DFT results

wurtzite Al0.67Sc0.33N doped with 16.7% In on the cation sites, stress-free, single Al24Sc16In8N48 special quasirandom structure, lowest-barrier path found without constraints for polarization reversal in 48 formula units | r2SCAN+rVV10 | transition-state cell volume normalised by the number of cation sites 24.78 Å3 | c/a ratio at the saddle point 1.503 | calculated band gap (at the transition state) 2.7 eV
gadolinium-doped tetragonal HfO2 (space group P42/nmc) with Gd on 6.25% of its cation sites and compensating vacancies on 1.56% of its O sites, -1% biaxial strain relative to the polar phase's (001) plane, lowest-energy orientation for this phase, one Hf30Gd2O63 SQS cell | r2SCAN+rVV10 (remark: the tetragonal cell is distorted, and is tetragonal only on average; the atoms moved further after the cell was relaxed, which leaves some stress) | volume per cation 33.04 Å3 | mean in-plane stress (tensile positive) -3.6 GPa
Y-doped polar orthorhombic (Pca2_1) HfO2 with Y on 6.25% of cation sites, compensating vacancies on 1.56% and uncompensated vacancies on 1.56% of the O sites, stress-free, single Hf30Y2O62 special quasirandom structure, lowest-barrier path found without constraints for polarization reversal in 32 formula units | r2SCAN+rVV10 | transition-state cell volume normalised by the number of cation sites 33.09 Å3 | calculated band gap (at the transition state) 1.6 eV
Sr-doped monoclinic HfO2 (P21/c) with Sr on 3.12% of cation sites and charge-compensating vacancies on 1.56% of O sites, +1% biaxial strain relative to the polar phase's (111) plane, lowest-energy orientation for this phase, one Hf31SrO63 SQS cell | r2SCAN+rVV10 | volume per cation 32.97 Å3 | mean in-plane stress (tensile positive) -5.5 GPa